r²SCAN+rVV10 gives the reaction GaBr2* + F* + SiBr4(g) → GaBr3* + SiFBr3(g) at the added Ga atom (originally bonded to 6 F) on GaF3(01-12) slab with one more GaF3 unit (2.01 nm² surface cell) (remark: not checked against measurements; a state may be metastable) a reaction energy of the ligand's uptake of -0.70 eV.
HSE06-D3(BJ)//r²SCAN+rVV10 gives the reaction AlBr* + F* + HBr(g) → AlBr2* + HF(g) at a top Al atom (originally bonded to 3 F and 3 O) on α-Al2O3(0001) slab with a fluorinated surface holding 10.2 F per nm² (after surface restructuring, in a cell of 1.37 nm²) (remark: not checked against measurements; the surface has many rebuilt forms, and lower ones may exist) a reaction energy of the ligand's uptake of 0.26 eV.
HSE06-D3(BJ)//r²SCAN+rVV10 gives the reaction Zr* + F* + SiH4(g) → ZrH* + SiH3F(g) at a top Zr atom (originally bonded to 6 F) on non-crystalline ZrF4 (1.39 nm² surface cell) (remark: not checked against measurements; one site of one small amorphous model) a reaction energy of the ligand's uptake of 0.77 eV.
rev-vdW-DF2//r²SCAN+rVV10 predicts that the reaction Sn* + DME(g) → Sn(DME)* (DME = 1,2-dimethoxyethane) at a top Sn atom (originally bonded to 6 F) on SnF4 (001) (1.65 nm² surface cell) (remark: not checked against measurements) has a reaction energy of the ligand's uptake of -1.31 eV.
RPBE//r²SCAN+rVV10 predicts that the reaction La(PF3)* + PF3(g) → La(PF3)2* at a top La atom (originally bonded to 8 Cl) on LaCl3 (10-10) (1.96 nm² surface cell) (remark: not checked against measurements; a state may be metastable) has a reaction energy of the ligand's uptake of 1.26 eV.
RPBE//r²SCAN+rVV10 gives the reaction Cu* + TMEDA(g) → Cu(TMEDA)* (TMEDA = tetramethylethylenediamine) at a top Cu atom (originally bonded to 3 Cl) on CuCl (110) (1.60 nm² surface cell) (remark: not checked against measurements; the whole slab distorted, so it may not be the real surface) a reaction energy of the ligand's uptake of -0.16 eV.
RPBE//r²SCAN+rVV10 predicts that the reaction Hf* + F* + Ga(NMe2)3(g) → Hf(NMe2)* + GaF(NMe2)2(g) at a top Hf atom (originally bonded to 6 F) on HfF4 (-111) (1.78 nm² surface cell) (remark: not checked against measurements) has a reaction energy of the ligand's uptake of 0.29 eV.
RPBE//r²SCAN+rVV10 predicts that the reaction Cr(NMe2)* + F* + Ga(NMe2)3(g) → Cr(NMe2)2* + GaF(NMe2)2(g) at a top Cr atom (originally bonded to 5 F) on CrF3(01-12) at its fivefold site (1.27 nm² cell) (remark: not checked against measurements; a ligand is more a radical than an anion; a state may be metastable; another spin state is close in energy; electrons also move or pair; includes a change of distant moments; its electronic state is in doubt) has a reaction energy of the ligand's uptake of 0.00 eV.